Computed values

compound & symmetry & theory & remark & formation energy referenced to the Pm$\bar{3}$m phases of Li$_{3}$TlTe$_{3}$ and Li$_{3}$TlSe$_{3}$ [meV per atom] \\
\hline
Li3TlTe2Se & P4/mmm & WC & doubtful: it includes the strain energy of another functional's geometry & 19.08 \\